DFT results

r2SCAN with HSE06 band edges gives Zr$_{5}$Si$_{3}$ on Si(111), with La segregation (remark: this method failed its lab check) an n-SBH of 0.25 eV and a p-SBH of 0.87 eV.